Calculated properties

Calculations on the model's only W atom bonded to nine W and one Al in the electrode in a stack of amorphous Al2O3 between W(110) electrodes with PBEsol on r²SCAN geometries (remark: atoms' shifts narrowly missed their lab check; one small model of the interface; the stack has a lower, rebuilt form) yield an initial-state W 4f binding-energy shift (relative to the mean line inside the electrode) of -0.10 eV.